Simulation summary

DFT-PBE gives Sr2HfSnTe6 in P-3m1 (at 3 GPa) a cell parameter a of 7.659 Å, a unit cell dimension c of 6.163 Å, a calculated density of 6.566 g/cc, a nearest-neighbor distance averaged over all atoms of 3.040 Å and an average distance from the Sr site to its 12 nearest neighbors of 3.744 Å.

SCAN predicts that SiAl2 in P-3m1 has a volume of 15.3 Å³/atom.